At the r²SCAN level, Pd$_5$InAs in P4/mmm, tetragonal shows a net moment of 0.00 μB per atom. According to HSE06, cation-ordered rock-salt Li$_3$NbO$_4$ has a calculated least direct gap of 5.65 eV, a calculated band gap with spin-orbit coupling of 5.64 eV, a density of 4.00 g/cm³ and an energy above competing phases of -31 meV/atom. According to r2SCAN+rVV10, 3R-NbSe$_2$ in R3m, rhombohedral (remark: the magnetic order is undecided) has a largest atomic moment of 0.55 μB, a magnetisation of 0.15 T, a size of the spin polarisation at Fermi level of 71 % and a lead of parallel spins over the best other order of 3 meV per magnetic atom. According to r2SCAN's bands fitted to HSE06's (with spin-orbit coupling), Cu$_2$SiS$_3$ in Cmc2$_1$, orthorhombic has a band gap of the bands used, in HSE06 with spin-orbit coupling of 2.47 eV. According to Meep, on r2SCAN+rVV10 with the gap of HSE06, Cd4Se3S in Pmn21 has a wire-grid extinction ratio at 248 nm of 37.8 dB and a wire-grid transmittance at 248 nm of 41 %. At the r²SCAN level, the (10$\bar{1}$0) surface of Ti$_3$SiN$_2$ in P6$_3$/mmc, hexagonal shows a work function of 3.35 eV. According to an optimally tuned hybrid (PBE-based), Ruddlesden-Popper Sr$_2$TiO$_4$ in I4/mmm, tetragonal has a tuned share of exact exchange at short range of 23.2 % and a spread of the Wannier function that it's tuned on of 1.34 Å². According to harmonic phonons in HSE06 (as a correction to r2SCAN's), La$_2$Zr$_2$O$_7$ in Fd$\bar{3}$m, cubic has a mean phonon frequency by HSE06 of 312.9 cm⁻¹, a zero-point energy by HSE06 of 58.2 meV per atom, a lowest phonon among the waves that double the cell (negative if imaginary) by HSE06 of 48 cm⁻¹ and a highest phonon by HSE06 of 757 cm⁻¹.